First-principles data

formula & space group & case & method & remark & result \\
\hline
Cu$_2$Ir & C2/m, monoclinic & - & PBEsol & - & formation energy per atom 0.19 eV atom⁻¹ \\
Zn2SSe & P63mc & - & evGW@r²SCAN & - & calculated minimum direct band gap 3.247 eV \\
inverse Heusler CoFe$_2$Ge & - & - & PET-OMat-S (machine-learned potential) & without LO-TO splitting & maximum zone-center phonon frequency (no LO-TO splitting) 255 cm^-1 \\
HgCaO$_2$ & R$\bar{3}$m, rhombohedral & +4.5% uniaxial strain along [11-20], other dimensions held & HSE06 & - & calculated minimum direct band gap 4.331 eV; strain energy 9.008 meV per atom; tension-positive uniaxial stress 3.823 GPa \\
TlMgScCl6 & P312 & - & r²SCAN+SOC & - & cell volume per atom 28.7 Å^3/atom \\
BaAl2PtAu & I4mm & - & r2SCAN & - & electron-phonon resistivity at 300 K 29.7 μΩ cm \\
Bi$_2$Au$_3$Rb$_2$Cs & R$\bar{3}$m, rhombohedral & - & PET-OMAD-S+D3(BJ) (machine-learned potential) & - & formation energy per atom -0.30 eV atom⁻¹ \\
Al$_2$ScSi & Cmcm, orthorhombic & - & PET-MAD-S 1.6 (machine-learned potential) & - & wavenumber of the lowest-lying optical phonon at the Brillouin zone centre (negative if imaginary) 104.9 cm^-1 \\